Calculated properties

According to PBEsol, tin as a solute on the (111) face of cobalt (Fm-3m) (Sn adatom attached to the close-packed B-type step (triangular microfacet) of unreconstructed vicinal (332), terrace width 11.3 Å, one Sn per 7.3 Å of step) has a μ(Sn) of 0.1 μB.